DFT results

crystal, system, functional, remark, log10 of the first-order rate constant in s⁻¹ for barrier crossing from the adsorbed state at 100 °C, log10 of the first-order rate constant in s⁻¹ for barrier crossing from the adsorbed state at 200 °C, log10 of the first-order rate constant in s⁻¹ for barrier crossing from the adsorbed state at 300 °C, log10 of the first-order rate constant in s⁻¹ for barrier crossing from the adsorbed state at 400 °C
α-cristobalite SiO2(101) at a hydroxyl coverage of 4.9 nm⁻² (one OH per silanol Si), "reaction O-GaEt2* + N2H4 → O-GaEt(NHNH2)* + C2H6 (co-reactant's ligand exchange; following O-H* + GaEt3 → O-GaEt2* + C2H6; the grafted Ga is bonded to one O and one OH of the surface), lateral cell size 1.63 nm²", transition-state theory on rev-vdW-DF2//r2SCAN+rVV10, r2SCAN+rVV10 missed its lab check on barriers, -1.0, 1.9, 3.8, 5.2